With DFT-PBEsol, we obtain for cubic PtAuTiMg (space group F-43m) a density of states within about 0.2 eV of the Fermi energy of 0.756 states/eV per atom, a mean carrier speed at the Fermi energy of 4.119 10⁵ m/s, a VRH shear modulus G of 42.59 GPa, an aggregate Young's modulus Y (VRH) of 116.8 GPa, a Drude ħω_p (rms average over x, y and z) of 4.792 eV and a mean ρ_0 × λ over crystal directions of 9.697 10⁻¹⁶ Ω m². With N12-SX, we obtain for cubic AgPt4Ca (space group F-43m) a density of states within about 0.2 eV of the Fermi energy of 0.379 states/eV per atom. Calculations on trigonal AlGa3N2P2 (space group P3m1) (+1.5% [11-20] uniaxial strain, lateral dimensions fixed) with DFT-r2SCAN yield a density of states within about 0.2 eV of the Fermi energy of 0.059 states/eV per atom, a total energy per atom referenced to zero strain of 1.994 meV/atom and a uniaxial stress (+ tensile, − compressive) of 2.702 GPa. With DFT-PBEsol, we obtain for trigonal CMo2 (space group P-3m1) (+1.5% equibiaxial strain in (10-10)) a density of states within about 0.2 eV of the Fermi energy of 0.496 states/eV per atom, a mean carrier speed at the Fermi energy of 6.155 10⁵ m/s, a total energy per atom referenced to zero strain of 9.397 meV/atom and a mean biaxial stress (tension positive) of 8.124 GPa. Calculations on tetragonal Co2CaGeP (space group I4mm) (using the SrCo2GeP cell parameters) with DFT-PBEsol yield a density of states within about 0.2 eV of the Fermi energy of 0.546 states/eV per atom, a Drude ħω_p (rms average over x, y and z) of 3.628 eV, an intraband plasma frequency ω_p (E ∥ ab) of 3.499 eV, a Drude plasma frequency for light polarized along c of 3.872 eV, a mean ρ_0 × λ over crystal directions of 15.81 10⁻¹⁶ Ω m² and a basal-plane ρλ of 16.23 10⁻¹⁶ Ω m². Calculations on tetragonal Rh2LaSi2N (space group I4/mmm) with DFT-HSE06 yield a density of states within about 0.2 eV of the Fermi energy of 0.254 states/eV per atom, a VRH shear modulus G of 84.24 GPa, an aggregate Young's modulus Y (VRH) of 219.1 GPa, an elastic stiffness constant C11 of 257.9 GPa, an elastic stiffness constant C12 of 144.2 GPa and an elastic stiffness constant C13 of 122.0 GPa. Calculations on rhombohedral ZrLaN2 (space group R-3m) (using the YZrN2 cell parameters) with DFT-r2SCAN yield a density of states within about 0.2 eV of the Fermi energy of 0.224 states/eV per atom, a mean carrier speed at the Fermi energy of 8.386 10⁵ m/s, a Drude ħω_p (rms average over x, y and z) of 5.848 eV, an intraband plasma frequency ω_p (E ∥ ab) of 5.572 eV, a Drude plasma frequency for light polarized along c of 6.364 eV and a mean ρ_0 × λ over crystal directions of 12.74 10⁻¹⁶ Ω m². With r2SCAN+D3(BJ)-ATM, we obtain for β-Sn (-1.2% equibiaxial strain in (100)) a density of states within about 0.2 eV of the Fermi energy of 0.426 states/eV per atom, a mean carrier speed at the Fermi energy of 13.60 10⁵ m/s, a Drude ħω_p (rms average over x, y and z) of 9.228 eV, a mean ρ_0 × λ over crystal directions of 8.562 10⁻¹⁶ Ω m², a total energy per atom referenced to zero strain of 1.220 meV/atom and a mean biaxial stress (tension positive) of -1.022 GPa. With TM, we obtain for trigonal Cu2MgSrSi2 (space group P-3m1) (using the SrMgPt2Si2 cell parameters) (remark: doubtful: the cell isn't fully relaxed) a density of states within about 0.2 eV of the Fermi energy of 0.418 states/eV per atom. With r2SCAN+rVV10, we obtain for tetragonal CuAg2SbTe4 (space group I-42m) (+2% [100] uniaxial strain, lateral dimensions fixed) a density of states within about 0.2 eV of the Fermi energy of 0.363 states/eV per atom, a total energy per atom referenced to zero strain of 2.241 meV/atom and a uniaxial stress (+ tensile, − compressive) of 1.154 GPa. Calculations on orthorhombic Ni2Sr2Si5Ge (space group Amm2) (pressure: 6 GPa) with BEEF-vdW yield a density of states within about 0.2 eV of the Fermi energy of 0.308 states/eV per atom. With DFT-HSE06, we obtain for orthorhombic WOF3 (space group Cmcm) (+0.8% equibiaxial strain in (100)) a density of states within about 0.2 eV of the Fermi energy of 0.452 states/eV per atom.